Computed values

compound  system  method  remark  R(H-Si) in the transition-state geometry, new bond [Å]  transition-state interatomic distance of the As–H bond broken in the reaction [Å]  νi(TS), lower bound [cm⁻¹]
otherwise adsorbate-free Si₀.₅Ge₀.₅(001) 2×1 surface, epitaxially strained to Si (−2.0%)  reaction AsH* → As* + H* (decomposition of an adsorbed fragment; the group's H moves to a surface Si atom that is two bonds from its site) bridging the two atoms of one dimer (Si and Si), 2.36 nm² cell  r2SCAN+rVV10  one random arrangement of the alloy  1.68  2.08  637